First-principles data

formula  symmetry  case  method  result
CoKO<sub>8</sub>S<sub>2</sub>  #2  -  r2SCAN+U  calculated bandgap energy 1.41 eV
C<sub>16</sub>H<sub>6</sub>O<sub>8</sub>Pb<sub>2</sub>  #12  -  r2SCAN+rVV10 shifted to the HSE06 gap  direct absorption onset at α = 1 μm⁻¹ 3.25 eV; calculated onset energy in excess of the band gap E<sub>g</sub> 0.00 eV; direct absorption onset at α = 10 μm⁻¹ 3.71 eV; absorption coefficient at 589 nm from direct transitions 0.00 per μm; ideal solar cell efficiency for a 0.5 μm thick absorber with direct absorption only 2.6 %
LiIO3  Pna21  -  r²SCAN  principal component of the electric field gradient at the lithium site 0.069 ×10²¹ V/m²; asymmetry parameter of the electric field gradient at Li 0.65; modulus of the lithium nuclear quadrupole coupling e²Qq/h 0.067 MHz; highest pure quadrupole resonance frequency of lithium 0.036 MHz; principal component of the electric field gradient at the iodine site -53.3 ×10²¹ V/m²; asymmetry parameter of the electric field gradient at I 0.06
AlGaLi<sub>2</sub>O<sub>4</sub>  #31  -  r²SCAN  DOS effective mass m<sub>d</sub>* of the conduction band 0.44 m₀; effective DOS N<sub>c</sub> (T = 300 K) 7.3e+18 cm^-3; spacing of the two lowest CBs 2.78 eV; hole mass 3.1 m₀; hole DOS effective mass 7.1 m₀; N<sub>v</sub> at 300 K 4.7e+20 cm^-3
CoNiY<sub>2</sub>  #11  -  r²SCAN  principal component of the electric field gradient at the cobalt site 1.89 ×10²¹ V/m²; asymmetry parameter of the electric field gradient at Co 0.33; modulus of the cobalt nuclear quadrupole coupling e²Qq/h 19.2 MHz; highest pure quadrupole resonance frequency of cobalt 4.07 MHz; principal component of the electric field gradient at the nickel site 1.39 ×10²¹ V/m²; asymmetry parameter of the electric field gradient at Ni 0.84
Cs3In2Cl9  R-3c  -  r2SCAN+rVV10  ⟨V<sub>Bader</sub>⟩(Cs) 36.4 Å³; ⟨V<sub>Bader</sub>⟩(In) 13.8 Å³; ⟨V<sub>Bader</sub>⟩(Cl) 30.9 Å³
BaGaGeMg<sub>2</sub>  #107  -  r²SCAN  ⟨V<sub>Bader</sub>⟩(Ba) 28.2 Å³; ⟨V<sub>Bader</sub>⟩(Mg) 8.8 Å³; ⟨V<sub>Bader</sub>⟩(Ga) 39.4 Å³; ⟨V<sub>Bader</sub>⟩(Ge) 40.9 Å³
Ni<sub>3</sub>Sc<sub>5</sub>  #193  -  r²SCAN  mean imaginary part of the interband dielectric function from 800 to 2500 nm 46
Al<sub>2</sub>AuPd<sub>6</sub>  #12  -  r²SCAN  n(Pd 4d) per atom summed over filled states 9.4; mean energy of the filled palladium 4d states measured from the Fermi level -2.91 eV; n(Au 5d) per atom summed over filled states 9.7; mean energy of the filled gold 5d states measured from the Fermi level -4.71 eV; n(Al 3p) per atom summed over filled states 2.0; mean energy of the filled aluminum 3p states measured from the Fermi level -3.99 eV
AsHHgO<sub>5</sub>Zn  #62  -  r²SCAN  pressure coefficient of the band gap dE_g/dP -15.4 meV/GPa; calculated volume deformation potential of the band gap a<sub>V</sub> 1.04 eV; calculated dE_g^dir/d ln V 1.04 eV; bulk modulus 67.4 GPa
Pd<sub>2</sub>Sn<sub>3</sub>Ti<sub>3</sub>  #189  -  r²SCAN  magnetic moment per atom 0.00 μB/atom
Rb2Au2Pb  C2/c  -  r²SCAN  Au 5d projected DOS at the Fermi level (states/eV per Au atom) 0.041; Pb 6s projected DOS at the Fermi level (states/eV per Pb atom) 0.027; Pb 6p projected DOS at the Fermi level (states/eV per Pb atom) 0.56
Ir<sub>2</sub>LaSbSn  #129  119Sn Mössbauer parameters  r²SCAN  isomer shift at Sn nuclei (CaSnO<sub>3</sub> or SnO<sub>2</sub> standard) 1.50 mm/s; quadrupolar splitting for Sn 0.54 mm/s; principal component of the electric field gradient at the tin site -6.55 ×10²¹ V/m²; asymmetry parameter of the electric field gradient at Sn 0.00
BaCl<sub>2</sub>O<sub>3</sub>TeZn  #62  -  r²SCAN  VB1–VB2 splitting 0.00 eV
Na3Li3Fe2(CO3)2(PO4)2  P1  -  r2SCAN+U  mean atomic volume 11.0 Å³ per atom
In<sub>2</sub>Nb  #123  -  r²SCAN  modulus of the indium nuclear quadrupole coupling e²Qq/h 207 MHz; highest pure quadrupole resonance frequency of indium 34.5 MHz